{"compound": "Ti_Ru at the Σ3 (112)[1-10] STGB in CsCl-type RuAl", "system": "Ru-site substitution at the loosest site, GB area per solute 0.87 nm²", "method": "DFT-r2SCAN", "remark": "not checked against measurements; the host has moments that may be an artifact", "ΔE_seg from a substitutional site in bulk RuAl (negative = attractive) [eV]": 0.07}